Crystal & Space group & Case & Method & Remark & Result \\
\hline
tetragonal Rb2SrCdSb2 & P-4m2, #115 & - & PET-OMAD-S (machine-learned potential) & - & frequency of the lowest Γ-point optical mode (negative values denote imaginary frequencies) 49.51 cm-1 \\
KBaBi & P-62m & - & N12 & - & frequency of the lowest Γ-point optical mode (negative values denote imaginary frequencies) 42.04 cm-1 \\
triclinic C18H12Br4 & P-1, #2 & under 2 GPa pressure & r2SCAN+D3(BJ) & - & frequency of the lowest Γ-point optical mode (negative values denote imaginary frequencies) 43.28 cm-1 \\
tetragonal Ti2Pd2Co2ZnAl & P-4m2, #115 & - & DFT-PBEsol & - & frequency of the lowest Γ-point optical mode (negative values denote imaginary frequencies) 104.8 cm-1 \\
ReFe2Si3 & Cmmm & - & DFT-r2SCAN & doubtful & frequency of the lowest Γ-point optical mode (negative values denote imaginary frequencies) 155.0 cm-1 \\
rhombohedral Sn2Ge2Pb3 & R3m, #160 & - & PET-OMAD-S (machine-learned potential) & - & frequency of the lowest Γ-point optical mode (negative values denote imaginary frequencies) 14.74 cm-1 \\
hexagonal CsHF2 (caesium bifluoride) & P63/mmc, #194 & - & Hartree-Fock & - & frequency of the lowest Γ-point optical mode (negative values denote imaginary frequencies) -111.7 cm-1 \\
hexagonal RbGeBi & P63mc, #186 & - & N12 & - & frequency of the lowest Γ-point optical mode (negative values denote imaginary frequencies) 18.86 cm-1 \\
Mg2NaAlSe4 & I-42m & - & DFT-PBEsol & - & frequency of the lowest Γ-point optical mode (negative values denote imaginary frequencies) 62.58 cm-1; average high-frequency dielectric constant 4.758; direction-averaged n(0) 2.181; Δn (ne − no) 0.022 \\
tetragonal TiNi2In & P4/mmm, #123 & - & DFT-HSE06 & - & frequency of the lowest Γ-point optical mode (negative values denote imaginary frequencies) 106.2 cm-1 \\
orthorhombic W2B3 & Cmcm, #63 & - & DFT-PBEsol & - & frequency of the lowest Γ-point optical mode (negative values denote imaginary frequencies) 72.23 cm-1 \\
triclinic C9H11NO3 & P1, #1 & - & rVV10 & - & frequency of the lowest Γ-point optical mode (negative values denote imaginary frequencies) 74.80 cm-1 \\
TaCoNiAl5 & Pmm2 & - & DFT-PBEsol & - & frequency of the lowest Γ-point optical mode (negative values denote imaginary frequencies) 120.3 cm-1 \\
C40 CrSi2 & P6222 & - & SevenNet-l3i5 (machine-learned potential) & - & frequency of the lowest Γ-point optical mode (negative values denote imaginary frequencies) 121.2 cm-1 \\
orthorhombic SrNi3B & Imma, #74 & - & DFT-PBEsol & - & frequency of the lowest Γ-point optical mode (negative values denote imaginary frequencies) 110.2 cm-1 \\
cubic Cr7Si & Pm-3, #200 & - & DFT (LDA) & - & frequency of the lowest Γ-point optical mode (negative values denote imaginary frequencies) 174.6 cm-1 \\
UBi2O6 & P-3m1 & - & DFT-r2SCAN & - & frequency of the lowest Γ-point optical mode (negative values denote imaginary frequencies) 62.64 cm-1; average high-frequency dielectric constant 7.033; direction-averaged n(0) 2.652; Δn (ne − no) -0.035 \\
orthorhombic WCo5PtAl & Amm2, #38 & - & EAM (force field) & - & frequency of the lowest Γ-point optical mode (negative values denote imaginary frequencies) 73.61 cm-1 \\
C4H6O2S2 & P-1 & - & PET-OMAD-S+D3(BJ) (machine-learned potential) & - & frequency of the lowest Γ-point optical mode (negative values denote imaginary frequencies) 46.32 cm-1 \\
tetragonal Y2Pd2O5 & P42/m, #84 & - & DFT-r2SCAN & - & frequency of the lowest Γ-point optical mode (negative values denote imaginary frequencies) 111.7 cm-1 \\
orthorhombic Sn2BiAsSe5 & Cmc21, #36 & - & PET-OMAD-S (machine-learned potential) & - & frequency of the lowest Γ-point optical mode (negative values denote imaginary frequencies) -56.17 cm-1 \\
monoclinic C6H16ClIN2Zn & C2/c, #15 & under 3 GPa pressure & r2SCAN+D3(BJ) & - & frequency of the lowest Γ-point optical mode (negative values denote imaginary frequencies) 30.41 cm-1 \\
tetragonal Ta4Pd & I4/m, #87 & - & PET-OMat-S (machine-learned potential) & - & frequency of the lowest Γ-point optical mode (negative values denote imaginary frequencies) 110.6 cm-1 \\
rhombohedral CdZnSeTe & R3m, #160 & - & PET-MAD-S 1.6 (machine-learned potential) & - & frequency of the lowest Γ-point optical mode (negative values denote imaginary frequencies) 39.29 cm-1 \\